With r²SCAN with the RPA's correction, we obtain for a neutral O vacancy in ilmenite-type MgSnO3 (space group R-3) an energy of a vacancy of the most electronegative element with the RPA's correction of 4.87 eV.